With HSE, we obtain for P on Si's site next to a vacancy of Si in α-quartz SiO2 (P3221) (net spin 1 μB at charge 0 and 0 μB at charge -1, in a metastable form at charge 0) (remark: such values missed their lab check) an emission FWHM at 0 K for electron capture in charge state 0 of 0.84 eV and a PL band width W(0 K) for hole capture by the -1 state of 0.52 eV.
With r²SCAN, we obtain for an interstitial H atom in GaP (gallium phosphide) (spin magnetic moments of 1 and 0 μB in charge states 0 and -1, respectively, metastable in charge state -1) (remark: one charge is never the lowest (negative U); such values missed their lab check) an emission FWHM at 0 K for electron capture in charge state 0 of 0.16 eV and a PL band width W(0 K) for hole capture by the -1 state of 0.17 eV.
With r²SCAN, we obtain for interstitial C in C (Fd-3m) (net spin 1 μB at charge +1 and 0 μB at charge 0) (remark: the spin is unsure; may be a broken-symmetry spin state; such values missed their lab check) an emission FWHM at 0 K for electron capture in charge state +1 of 0.23 eV.
Calculations on C replacing O in alpha-alumina (No. 167) (net spin moment: 0 μB for charge +2, 1 μB for charge +1) with HISS (remark: it has rearranged away from the named sites; a lower electronic state was found; one charge is never the lowest (negative U); such values missed their lab check) yield a PL band width W(0 K) for hole capture by the +1 state of 0.65 eV.
Calculations on C on O's site next to Sn on Hf's site in monoclinic HfO2 (P21/c) (on the O site with 4 Hf neighbours at a mean 2.20 Å, net spin 2 μB at charge 0 and 1 μB at charge -1, in a metastable form at charge 0) with HISS (remark: one charge is never the lowest (negative U); such values missed their lab check) yield an emission FWHM at 0 K for electron capture in charge state 0 of 0.51 eV.
With r²SCAN, we obtain for Ir replacing Ga in beta-gallium oxide (6-fold O-coordinated Ga site, mean distance 2.00 Å, total magnetic moment 2 μB for q = +2 and 1 μB for q = +1) (remark: such values missed their lab check) an emission FWHM at 0 K for electron capture in charge state +2 of 0.48 eV.
With HISS, we obtain for N replacing O in cubic yttrium oxide (No. 206) (net spin moment: 1 μB for charge +2, 0 μB for charge +1) (remark: one charge is never the lowest (negative U); the spin is unsure; such values missed their lab check) an emission FWHM at 0 K for electron capture in charge state +2 of 0.60 eV.
Calculations on a defect pair of a missing O atom and a missing O atom in HfZrO4 (HZO) (No. 7) (on the O site with 2 Hf + 2 Zr neighbours at a mean 2.19 Å and the O site with 2 Hf + 2 Zr neighbours at a mean 2.19 Å, net spin 1 μB at charge -1 and 0 μB at charge -2, metastable configuration at charge -2) with r²SCAN (remark: one charge is never the lowest (negative U); the host also self-traps holes; such values missed their lab check) yield a PL band width W(0 K) for hole capture by the -2 state of 0.43 eV.
With r²SCAN, we obtain for Ga on Si's site next to Ga on Si's site in diamond cubic Si (Fd-3m) (net spin 0 μB at charge 0 and 1 μB at charge -1) (remark: such values missed their lab check) an emission FWHM at 0 K for electron capture in charge state 0 of 0.17 eV and a PL band width W(0 K) for hole capture by the -1 state of 0.09 eV.
Calculations on a missing O atom in alpha-beryllium oxide (net spin moment: 0 μB for charge +2, 1 μB for charge +1) with r²SCAN (remark: such values missed their lab check) yield an emission FWHM at 0 K for electron capture in charge state +2 of 0.89 eV.
With DD-r²SCAN, we obtain for a defect pair of a missing Al atom and a missing N atom in AlN (aluminum nitride) (net spin moment: 0 μB for charge 0, 1 μB for charge -1) (remark: a lower electronic state was found; such values missed their lab check) an emission FWHM at 0 K for electron capture in charge state 0 of 0.56 eV and a PL band width W(0 K) for hole capture by the -1 state of 0.51 eV.
Calculations on a defect pair of As replacing N and As replacing N in GaN (gallium nitride) (net spin moment: 0 μB for charge +2, 1 μB for charge +1) with HSE (remark: such values missed their lab check) yield an emission FWHM at 0 K for electron capture in charge state +2 of 0.42 eV.
With r²SCAN, we obtain for a defect pair of Zn replacing Ga and a missing As atom in GaAs (gallium arsenide) (net spin moment: 0 μB for charge +2, 1 μB for charge +1) (remark: one charge is never the lowest (negative U); such values missed their lab check) an emission FWHM at 0 K for electron capture in charge state +2 of 0.12 eV.
Calculations on C replacing O in baddeleyite (zirconia) (3-fold Zr-coordinated O site, mean distance 2.09 Å, total magnetic moment 2 μB for q = +2 and 1 μB for q = +1, metastable configuration for q = +2) with DD-r²SCAN (remark: one charge is never the lowest (negative U); such values missed their lab check) yield an emission FWHM at 0 K for electron capture in charge state +2 of 0.52 eV.
With DD-r²SCAN, we obtain for Co replacing Ti in antiferrodistortive strontium titanate (spin magnetic moments of 1 and 2 μB in charge states 0 and -1, respectively, metastable in charge state -1) (remark: the spin is unsure; a lower electronic state was found; depends on the cell's size; may include a distortion of the host itself; such values missed their lab check) an emission FWHM at 0 K for electron capture in charge state 0 of 0.55 eV.
With HISS, we obtain for a defect pair of Ge replacing Si and an interstitial H atom in beta-silicon nitride (No. 176) (spin magnetic moments of 1 and 0 μB in charge states -2 and -3, respectively, metastable in charge state -3) (remark: it has rearranged away from the named sites; one charge is never the lowest (negative U); the pair isn't bound at some charges; such values missed their lab check) a PL band width W(0 K) for hole capture by the -3 state of 0.61 eV.
Calculations on Hg on Mg's site in MgO (Fm-3m) (net spin 2 μB at charge +2 and 1 μB at charge +1) with HSE (remark: such values missed their lab check) yield an emission FWHM at 0 K for electron capture in charge state +2 of 0.66 eV.
Calculations on Zn replacing Si in 4H-silicon carbide (Si_h site, net magnetic moment 3 μB when the charge is +1 and 2 μB when it is 0) with HISS (remark: the spin is unsure; such values missed their lab check) yield an emission FWHM at 0 K for electron capture in charge state +1 of 0.33 eV.
Calculations on Cr replacing Ti in rutile (titanium dioxide) (net spin moment: 0 μB for charge +2, 1 μB for charge +1) with DD-r²SCAN (remark: a lower electronic state was found; depends on the cell's size; such values missed their lab check) yield an emission FWHM at 0 K for electron capture in charge state +2 of 0.51 eV.